Simulation summary

4H-SiC, doped with 10^17.7 cm⁻³ Al, grown at 1600 °C with anion share 1 was studied in VASP (PBEsol with hybrid band edges), where its log10 of the holes per cm³ equals 15.69, its log10 of the compensating charge per cm³ equals 12.76 and its supersaturation equals -1.18 eV.